Calculated properties

[r²SCAN] LiY4Ru3 (P4/mmm, No. 123): unscreened intraband plasma energy = 4.03 eV, lowest bare plasma energy over all polarisations = 3.71 eV, lowest bulk plasmon energy = 10.90 eV, plasmonic quality factor −ε_1/ε_2 at 633 nm = 0.06, solar absorptance of an opaque sample = 43 %, T_vis of a 10 nm film = 27 %
[r²SCAN] Zr2AuB2 (Cmmm, No. 65): interband ε_2 at 3 eV = 13, interband ε_2 at 5 eV = 8.3